Computed values

AMSET without the carriers' screening of phonons (r2SCAN's bands fitted to HSE06's, with spin-orbit coupling) gives HgZnSeS (space group R3m) a share of polar phonons in the pure crystal's scattering of holes at 300 K of 93 %, a ratio of the best axis's peak power factor with holes at 300 K by AMSET to the worst axis's at that doping of 1.5, a peak power factor with holes at 300 K by AMSET along the best axis of 7.3 μW/(cm K²), a conductivity with 10¹⁹ holes per cm³ at 300 K by AMSET of 33 S/cm and a mobility with 10¹⁹ holes per cm³ at 300 K by AMSET of 20 cm²/(V s).
AMSET (r2SCAN's bands fitted to HSE06's, with spin-orbit coupling) gives Ca4SbBr5 (space group I4_1/amd) (temperature: 300, bands: hse06, carriers: holes, doping: 19) a share of polar phonons in the pure crystal's scattering of holes at 300 K of 98 % and a Seebeck coefficient with 10¹⁹ holes per cm³ at 300 K by AMSET of 288 μV/K.